Computed values

cesium silver chromium fluoride CsAgCrF₆ (No. 74); r²SCAN; largest spin moment on one atom 2.750 μB
ordered In₀.₅Al₀.₅N (No. 8), (001) biaxial strain, ε = -0.8%; GGA-PBEsol; volume 12.7 Å³ per atom